Computed values

PbTiO3 (lead(II) titanate) (P2_1/m, No. 11), (100)-plane biaxial strain: -1.5%
functional: DFT-HSE06
theoretical E_gap: 4.16 eV

OsP4 (osmium tetraphosphide) (C222_1, No. 20)
functional: DFT-HSE06
theoretical E_gap: 1.38 eV
lab value: OsP4 (r, CdP4 type, P21/c): band gap 0.4 eV (powder, 300 to 500 K, thermal gap, twice the resistivity activation energy, resistivity vs temperature)

BaZrO3 (barium zirconium oxide) (P6_3/mmc, No. 194)
functional: N12-SX
theoretical E_gap: 4.89 eV
lab value: BaZrO3 (cubic perovskite, Pm-3m): band gap 5.33 eV

BiLaNa2S3Te (Pm, No. 6), uniaxially strained by +1% along [001]
functional: DFT-HSE06
theoretical E_gap: 2.46 eV

I2Se2Zr (C2/m, No. 12)
functional: GAM
theoretical E_gap: 1.12 eV

As2BaO11Ta2 (R-3m, No. 166)
functional: AM05
theoretical E_gap: 2.76 eV

CaCoF6 (R-3m, No. 166)
functional: PBEsol+SOC
theoretical E_gap: 0.00 eV

Na2O4RbSb (I-42m, No. 121)
functional: DFT-HSE06
theoretical E_gap: 4.48 eV

Au4In7Pd (P-43m)
functional: DFT-PBEsol
theoretical E_gap: 0.00 eV

CGe2Si4Sn (Pm, No. 6), (001)-plane biaxial strain: +2%
functional: AM05
theoretical E_gap: 0.00 eV

InAl3N4 (Pm), +2% biaxial strain in the (010) plane
functional: DD-RSH-CAM
theoretical E_gap: 3.47 eV

pyrite-type MgSe2
functional: DFT-HSE06
theoretical E_gap: 2.66 eV

Br2I3InK4 (C2/m, No. 12), uniaxially strained by +1% along [010]
functional: DFT-HSE06
theoretical E_gap: 3.41 eV

BiNb2O8Sb (I-4, No. 82)
functional: PBE0
theoretical E_gap: 3.94 eV

Ba2OP2Sr2 (I4/mmm, No. 139), (001)-plane biaxial strain: +2%, cell clamped out of plane
functional: DFT-HSE06
theoretical E_gap: 1.33 eV

Ag2GeSiSr2 (P4mm, No. 99)
functional: HISS
theoretical E_gap: 0.00 eV

Br6KNaPb2 (R3, No. 146), uniaxially strained by +0.8% along [1-100]
functional: LC-ωPBE
theoretical E_gap: 7.92 eV

cubic perovskite potassium metatantalate, (110)-plane biaxial strain: +1.5%, cell clamped out of plane
functional: DFT-HSE06
theoretical E_gap: 3.38 eV
lab value: KTaO3 (Pm-3m): band gap 3.5 eV (n-type)

CClGeO2 (C2/m, No. 12), fixed PbCO2Cl cell
functional: TPSSh
theoretical E_gap: 3.18 eV

gamma-titanium monoaluminide (P4/mmm, No. 123), [001], [110] shear strain component = +3.6%
functional: DFT-HSE06
theoretical E_gap: 0.00 eV
lab value: unstrained TiAl (phase not stated): band gap 0 eV (metallic, no gap)

Ca6GaInO2 (Fm-3m, No. 225), under an applied pressure of 1 GPa
functional: PBEsol+D3(BJ)
theoretical E_gap: 0.00 eV

PdRh2Zn3 (P4/mmm, No. 123), (100)-plane biaxial strain: +1%
functional: DFT-HSE06
theoretical E_gap: 0.00 eV

Al3Au2Y (P6/mmm, No. 191)
functional: HSEsol
theoretical E_gap: 0.00 eV

SSe7V2W2 (P3m1, No. 156)
functional: HISS
theoretical E_gap: 0.00 eV